Compound	Case	Theory	Remark	ΔE_form with H2O, CH4 and H2 gases as the energy reference [eV]
COOH adsorbed on Rh(111) precovered with 1.3 acac per nm²	1.57 nm² cell, acac: acetylacetonate	r2SCAN+rVV10//rev-vdW-DF2	the same calculation in rev-vdW-DF2 missed its lab check on clean surfaces; the slab's lower magnetic state isn't used	0.99